Computed values

hybrid DFT (HSE06) gives V_O + H near the interface of a-HfO$_2$ on a-InGa$_3$Zn$_2$O$_8$ (distance from interface 1 into the amorphous HfO$_2$: 2.0 Å) (remark: one site in one model; the passivant doesn't stay bonded at the defect; its depth differs with its charge) an atomic charge of H in the intrinsic atomic orbital basis, charge state +3 of 0.40 e.